Calculated properties

RuO4/AlN(0001) with NH2 and NH3 on the top-layer Al atoms in a 3:1 ratio, coverage 1.00 per nm², intact / HSE06-D3//r²SCAN+rVV10 (remark: not checked against measurements; the gap nearly closes, so it's sensitive to the cell and method; the slab has an unscreened polarization field) / binding energy to the surface (negative if bound): -0.40 eV
alpha-quartz SiO2 (P3221), P on Si's site next to P on Si's site, charge +1, spin 1/2, about C1 symmetry, nucleus: O with 2 P at 1.50 to 1.93 Å, 1.93 Å from the atom with the most spin / DD-PBE0 on HSE06 geometries (remark: this charge is never the stable one) / Fermi contact hyperfine coupling a_iso of ¹⁷O: -216 MHz / electron–nuclear dipolar coupling constant T for ¹⁷O (A∥ = A_iso + 2T): -24.6 MHz / quadrupolar coupling constant χ of oxygen-17: -6.80 MHz / spin density integrated over the atom's Voronoi cell: 0.167 electrons
amorphous InGaZnO4 (cooled at 3 K/ps), Zn atom (bonded to 4 O; 1.79 Å from the defect) at an O vacancy (charge +2; the missing O was bonded to 1 In, 1 Ga and 2 Zn; nearest metals Zn at 1.8 Å, Zn at 1.8 Å, Ga at 2.7 Å, In at 3.0 Å and Zn at 3.0 Å) / HSE06 on r²SCAN geometries (remark: such values missed their lab check; a learned potential made the glass; includes a lasting rearrangement of the glass) / QCC C_Q for Zn-67: -21.3 MHz
clean (110) facet of Mo, reaction C4H4N* + H2 → pyrrole + H* at a full inhibitor layer of pyrrole (bound by pyrrole → C4H4N* + ½ H2; 4.6 per nm²), 1.54 nm² cell / rev-vdW-DF2//r²SCAN+rVV10 (remark: r2SCAN+rVV10 missed its lab check on layers' densities and losses) / E(adsorbed products) − E(separated reactants): -0.30 eV / ΔE, separated reactants → separated products: 0.26 eV / energy required to desorb the gaseous product: 0.56 eV
adsorbed BH2Cl on W(110) / rev-vdW-DF2 / ZPE change on adsorption: 0.03 eV / Bader charge on the adsorbate (net): -0.78 e / ΔWF on adsorption, 1.14 nm² per adsorbate: -0.18 eV / highest harmonic vibrational frequency of the adsorbate: 1967 cm-1
polar orthorhombic ZrO2 (space group 29) with cation-site Sr at 3.12% and compensating O vacancies on 1.56% of the O sublattice, (001) film at -3% biaxial strain, one quasi-random Zr31SrO63 cell / DFT-PBEsol (remark: not checked against measurements) / unit-cell dimension a: 5.109 Å / b: 4.904 Å / lattice parameter c: 5.204 Å
gas-phase reaction MoCpMe(CO)3 → MoCpMe(CO)2 + CO / a collision-limit estimate on r²SCAN-D4//PBE0-D3(BJ) (remark: not checked against measurements) / log10(k∞,max/s⁻¹) at 200 °C: -1.3 / log10(k∞,max/s⁻¹) at 300 °C: 2.1 / log10(k∞,max/s⁻¹) at 400 °C: 4.5
copper (100) surface, bare before adsorption, with 1.0 × 10¹⁴ I atoms/cm² adsorbed, 1.01 nm² cell / RPBE//r²SCAN+rVV10 (remark: r2SCAN+rVV10 missed its lab check on level shifts) / vacuum level relative to the Fermi level: 4.30 eV / modification-induced work function change, ΔΦ: -0.04 eV